We ran PBEsol on Co3Pt2Pd2 (space group I4/mmm) and found that its DOS within ~0.2 eV of E_F is 1.158 states/eV per atom, its spin polarization near the Fermi level is -43.95 % and its largest atomic spin magnetic moment is 1.865 μB. We ran LDA on AuGaSe2 (space group I-42m) and found that its DOS within ~0.2 eV of E_F is 0.181 states/eV per atom. When TiMoN2 (titanium molybdenum nitride) (space group P-6m2) is calculated with SCAN, the DOS within ~0.2 eV of E_F is 0.271 states/eV per atom and the average Fermi velocity is 2.235 10⁵ m/s. When TaNb2B2 (tantalum niobium boride) (space group P4/mbm) (+3% (001) biaxial strain) is calculated with vdW-DF-C09, the DOS within ~0.2 eV of E_F is 0.322 states/eV per atom. When In2GaAs2Sb (space group P-3m1) (-2.4% (0001) biaxial strain) is calculated with WC (remark: doubtful), the DOS within ~0.2 eV of E_F is 0.458 states/eV per atom. When Ta3Mo2C5 (tantalum molybdenum carbide) (space group Immm) (+1% (100) biaxial strain) is calculated with r²SCAN+SOC, the DOS within ~0.2 eV of E_F is 0.436 states/eV per atom. We ran PBEsol on HfTaC2 (hafnium tantalum carbide) (space group R-3m) and found that its DOS within ~0.2 eV of E_F is 0.278 states/eV per atom and its average Fermi velocity is 7.418 10⁵ m/s. We ran LDA on Ga4Sb3N (space group P-43m) and found that its DOS within ~0.2 eV of E_F is 0.441 states/eV per atom. We ran PBE on the Mn-Co compound MnCo7 (space group Cmm2) (under uniaxial strain of +3% in the [100] direction, other dimensions fixed) and found that its DOS within ~0.2 eV of E_F is 1.182 states/eV per atom, its spin polarization near the Fermi level is -45.60 %, its largest atomic spin magnetic moment is 2.879 μB, its E_strain is 8.577 meV per atom and its axial stress under uniaxial loading (tensile positive) is 7.717 GPa. When MoGeSi (space group I4mm) (-1.5% uniaxial deformation along [001]) is calculated with r2SCAN (remark: doubtful), the DOS within ~0.2 eV of E_F is 0.077 states/eV per atom. We ran LDA on ZrGa2-type TiAl2 (+0.75% (001) biaxial strain) and found that its DOS within ~0.2 eV of E_F is 0.440 states/eV per atom, its E_strain is 1.112 meV per atom and its average of the two in-plane principal stresses (tension taken as positive) is 1.719 GPa. When Ta3As5 (space group Pmmm) is calculated with PBE, the DOS within ~0.2 eV of E_F is 0.551 states/eV per atom. When CdSnSe2Te (space group R3m) (same cell size and shape as PbSnSe2Te) is calculated with LDA, the DOS within ~0.2 eV of E_F is 0.508 states/eV per atom. We ran LAK on MnPdTe2 (manganese palladium telluride) (space group P-3m1) and found that its DOS within ~0.2 eV of E_F is 0.453 states/eV per atom, its spin polarization near the Fermi level is 21.57 % and its largest atomic spin magnetic moment is 3.930 μB. We ran PBEsol on tungsten semicarbide (space group P-31m) (-2.25% (0001) biaxial strain, out-of-plane dimension fixed) and found that its DOS within ~0.2 eV of E_F is 0.555 states/eV per atom, its E_strain is 32.73 meV per atom and its average of the two in-plane principal stresses (tension taken as positive) is -19.78 GPa. We ran PW91 on ZrOHCl (space group Pmm2) (+1.6% biaxial strain in the (001) plane) and found that its DOS within ~0.2 eV of E_F is 0.579 states/eV per atom and its average Fermi velocity is 2.109 10⁵ m/s. When WC-type molybdenum phosphide (+3.6% (0001) biaxial strain) is calculated with PBEsol, the DOS within ~0.2 eV of E_F is 0.498 states/eV per atom, the average Fermi velocity is 5.171 10⁵ m/s, the E_strain is 41.94 meV per atom and the average of the two in-plane principal stresses (tension taken as positive) is 12.49 GPa. We ran PBEsol on Ge5Si2C (space group P3m1) (+3% uniaxial strain along [11-20], other dimensions held) (remark: doubtful) and found that its DOS within ~0.2 eV of E_F is 0.074 states/eV per atom. We ran rSCAN on iron (space group Fm-3m) (remark: doubtful) and found that its DOS within ~0.2 eV of E_F is 1.547 states/eV per atom and its average Fermi velocity is 3.895 10⁵ m/s. When α-tantalum metal is calculated with revPBE, the DOS within ~0.2 eV of E_F is 1.350 states/eV per atom and the average Fermi velocity is 5.830 10⁵ m/s. We ran LAK on TaPtTe4 (tantalum platinum telluride) (space group P2/m) and found that its DOS within ~0.2 eV of E_F is 0.545 states/eV per atom. We ran SCAN on InGaNAs (space group Pmm2) (-3% (100) biaxial strain) and found that its DOS within ~0.2 eV of E_F is 0.131 states/eV per atom. When the Ba-La-Al compound BaLaAl8 (space group Cmmm) is calculated with PBE (remark: doubtful), the DOS within ~0.2 eV of E_F is 0.384 states/eV per atom. When alpha-zirconium (space group P63/mmc) (+1% uniaxial deformation along [0001]) is calculated with PBEsol, the DOS within ~0.2 eV of E_F is 1.053 states/eV per atom, the average Fermi velocity is 2.857 10⁵ m/s, the E_strain is 0.975 meV per atom and the axial stress under uniaxial loading (tensile positive) is 1.160 GPa.